First-principles data

Task: estimate the HSE06 result for LiNaS [P4/nmm].
Answer: computed energy gap 4.2 eV

Task: estimate the optB86b-vdW result for TmO3H3 [Pc] (remark: 4f levels left out).
Answer: computed energy gap 4.8 eV

Task: estimate the r²SCAN result for Zr3AlO3N3 [R-3].
Answer: computed energy gap 2.9 eV

Q: What does r²SCAN give for MnAgLiS2 [Fdd2]?
A: The computed energy gap is 2.1 eV.

Task: estimate the DD-r²SCANH with spin-orbit coupling result for InLiK2F6 [Fm-3m].
Answer: computed energy gap 11.5 eV

Q: What does HSE06 give for ZnRb2S2 [Ibam]?
A: The computed energy gap is 3.6 eV.

Task: estimate the r²SCAN+rVV10 result for Cu2SnTe3 [Imm2].
Answer: computed energy gap 0.0 eV

Q: What does r²SCAN give for TlLuMg2O5 [P63/mmc]?
A: The computed energy gap is 1.3 eV.

Task: estimate the HSE06 result for BiAlO3 [R-3].
Answer: computed energy gap 4.1 eV

Task: estimate the r²SCAN result for Cu2SrSiP3 [P4_2/mmc].
Answer: computed energy gap 0.0 eV

Task: estimate the r²SCAN result for CoTa2C MAX phase.
Answer: computed energy gap 0.0 eV

Task: estimate the HSE06 result for RhInO3 [Pnma].
Answer: computed energy gap 2.2 eV

Task: estimate the HSE06 result for TiAg2K2S4 [C222].
Answer: computed energy gap 2.4 eV

Task: estimate the r²SCAN0 result for AlBO3 [C2/c].
Answer: computed energy gap 10.2 eV

Q: What does HSE06 give for Cs2SnI4 [I4/mmm]?
A: The computed energy gap is 1.2 eV.

Q: What does GW (G₀W₀@r²SCAN) give for BeLiPO4 [R3]?
A: The computed energy gap is 10.0 eV.

Task: estimate the HSE06 result for WRb2S4 [P2_1/m].
Answer: computed energy gap 3.0 eV

Task: estimate the r²SCAN result for SrRe2Si2 [I4/mmm].
Answer: computed energy gap 0.0 eV

Task: estimate the HSE06+D3 result for AgTiO2F [I212121].
Answer: computed energy gap 3.1 eV

Task: estimate the HSE06 result for TaHf2LuO8 [P2].
Answer: computed energy gap 5.9 eV

Task: estimate the PBE result for Y8Ge3I8 [R-3m].
Answer: computed energy gap 0.0 eV

Q: What does HSE06 give for PdNa2P2 [P2_1/c]?
A: The computed energy gap is 0.6 eV.

Task: estimate the DD-r²SCANH result for calcite-type ScBO3.
Answer: computed energy gap 7.8 eV

Q: What does r²SCAN give for CrPrGe3 [P6_3/mmc] (remark: 4f levels left out)?
A: The computed energy gap is 0.0 eV.

Q: What does HSE06 give for Tl5SmTe4 [P-1] (remark: 4f levels left out)?
A: The computed energy gap is 0.9 eV.

Task: estimate the HSE06+D3 result for ScOCl [Pmmn].
Answer: computed energy gap 6.0 eV

Task: estimate the HSE06 result for calcite-type SrCO3.
Answer: computed energy gap 6.5 eV

Q: What does r²SCAN+U+rVV10 give for Mo3V2Li5O10 [P1]?
A: The computed energy gap is 1.1 eV.

Q: What does r²SCAN give for OsK2SbO6 [Imma]?
A: The computed energy gap is 1.1 eV.

Task: estimate the r²SCAN result for LuBe2 [Fd-3m].
Answer: computed energy gap 0.0 eV

Q: What does r²SCAN+rVV10 give for BaP2 [C222_1]?
A: The computed energy gap is 0.4 eV.

Q: What does HSE06 give for Fr5Zr2Br2F11 [I4/mmm]?
A: The computed energy gap is 5.2 eV.